Compound	Space group	Case	Theory	Remark	Result
NaCd	Pmmn	under uniaxial strain of +2.4% in the [100] direction	PBEsol	-	distance from Na to its farthest first-shell neighbor 3.456 angstrom; mean transverse strain ε$_{trans}$ -0.467 %
Al$_{3}$P$_{2}$As	Imm2	-	r²SCAN+D3(BJ)	doubtful	average electron effective mass 0.32 m0
IrNiGe	P6$_{3}$/mmc	-	PBE	-	E$_{form}$ -0.07 eV/atom
Mg$_{2}$GeSiN$_{4}$	Pc	-	PET-OMat-S (machine-learned potential)	-	bulk modulus 157 GPa
Ge$_{5}$Si$_{7}$	Pmm2	-	HSE03	-	theoretical band gap 0.88 eV
MgSn3O4	P4mm	at 1.5 GPa	SCAN	-	average electron effective mass 0.41 m0
Al$_{3}$GaO$_{6}$	Cm	+4.5% (010) biaxial strain	PET-OMAD-S (machine-learned potential)	-	mean atomic volume 10.5 A^3/atom
Li2TaTe2	P-4m2	on the lattice of Li2VTe2	PBE	-	average distance from each atom to its closest neighbor 2.776 angstrom; Ta-site bond length averaged over the 4 nearest neighbours 2.767 angstrom